Simulation summary

Task: estimate the r²SCAN+rVV10 result for the reaction H2(g) + Cl* → H* + HCl(g) (exchange with a surface group; the two bonds swap partners) at a surface Si atom on Cl-covered pseudomorphic Si0.5Ge0.5(001)-2×1 with the in-plane lattice of Si, film strain −2.0% (2.36 nm² cell) (remark: one random arrangement of the alloy).
Answer: H-Si distance at the transition state (a bond that the reaction forms) 1.70 Å, H-Cl distance at the transition state (a bond that the reaction forms) 1.76 Å, H-H distance at the transition state (a bond that the reaction breaks) 0.89 Å, Si-Cl distance at the transition state (a bond that the reaction breaks) 2.62 Å and lower bound on the transition state's imaginary frequency 664 cm-1

Q: What does r²SCAN+rVV10 give for the reaction C2H5* → H* + C2H4(g) (β-hydride elimination; the group's β H atom goes to the Si atom that bore the alkyl) at the two atoms of one dimer (Si-C2H5 and Si-H) on otherwise H-passivated Si(001)-2×1 surface (2.36 nm² cell)?
A: The H-Si distance at the transition state (a bond that the reaction forms) is 1.60 Å, the C-H distance at the transition state (a bond that the reaction breaks) is 1.89 Å, the Si-C distance at the transition state (a bond that the reaction breaks, shorter of two) is 2.23 Å, the Si-C distance at the transition state (a bond that the reaction breaks, longer of two) is 2.39 Å and the lower bound on the transition state's imaginary frequency is 484 cm-1.

Q: What does r²SCAN+rVV10 give for the reaction SiH2* → SiH* + H* (decomposition of an adsorbed fragment; the group's H moves to a surface Si atom that is two bonds from its site) bridging the two atoms of one dimer (Si and Si) on otherwise bare Si(001)-2×1 with one C atom in the nearest like top site that isn't bonded to the site (2.36 nm² cell)?
A: The H-Si distance at the transition state (a bond that the reaction forms) is 1.66 Å, the Si-H distance at the transition state (a bond that the reaction breaks) is 2.11 Å and the lower bound on the transition state's imaginary frequency is 808 cm-1.

Q: What does r²SCAN+rVV10 give for the reaction O-H* + Si2Cl6 → O-SiCl3* + SiHCl3 on amorphous SiO2 surface bearing 4.1 OH groups per nm² (1.45 nm² cell) (remark: one patch of a glass that a learned potential made; the slab has a lower form)?
A: The H-Si distance at the transition state (a bond that the reaction forms) is 2.08 Å, the Si-O distance at the transition state (a bond that the reaction forms) is 1.75 Å, the O-H distance at the transition state (a bond that the reaction breaks) is 1.05 Å, the Si-Si distance at the transition state (a bond that the reaction breaks) is 2.88 Å and the lower bound on the transition state's imaginary frequency is 458 cm-1.